First-principles data

Task: estimate the r2SCAN+rVV10 result for the Sc-Rh compound Sc₃Rh₂ (space group P3̄m1).
Answer: calculated bandgap energy 0.0 eV

Task: estimate the BEEF-vdW result for the (100) surface plane of In₄AlAs₅ (indium aluminum arsenide) (space group I4̄) (14.2 Å thick layer).
Answer: calculated bandgap energy 0.9 eV

Task: estimate the vdW-DF-C09 result for the (100) surface plane of KSrBr₃ (potassium strontium bromide) (space group Cmcm) (8.8 Å thick layer).
Answer: calculated bandgap energy 3.7 eV

Q: What does DFT-HSE06 give for B₃PAsSb (space group Cm)?
A: The calculated bandgap energy is 1.3 eV.

Q: What does HISS give for the (110) surface plane of NiTeO₄ (space group Imma) (4.3 Å thick layer) (remark: not the ground state)?
A: The calculated bandgap energy is 3.8 eV.

Q: What does DFT-HSE06 give for Sr₂CaMgCl₈ (strontium calcium magnesium chloride) (space group Immm)?
A: The calculated bandgap energy is 6.1 eV.

Task: estimate the DFT-HSE06 result for the (010) surface plane of Mn-Ga-Al compound Mn₄GaAl₅ (space group C2/m) (7.9 Å thick layer).
Answer: calculated bandgap energy 0.0 eV

Task: estimate the PBEsol+DMFT result for Ti2Cr2CN3 (space group R-3m).
Answer: calculated bandgap energy 0.0 eV

Q: What does DFT-HSE06 give for the (010) surface of Ca2AgGaN (space group P21/m) (7.2 Å film)?
A: The calculated bandgap energy is 0.0 eV.

Q: What does HISS give for the (100) surface plane of Y₂ScGe₂ (yttrium scandium germanide) (space group P4/mbm) (7.3 Å thick layer)?
A: The calculated bandgap energy is 0.0 eV.

Task: estimate the DFT (LDA) result for the (0001) surface plane of Mg-Ir-Cu compound Mg₄IrCu₂ (space group R3̄m) (21.1 Å thick layer).
Answer: calculated bandgap energy 0.0 eV

Q: What does DFT-HSE06 give for SnGe3Se2Te2 (space group Cm)?
A: The calculated bandgap energy is 0.5 eV.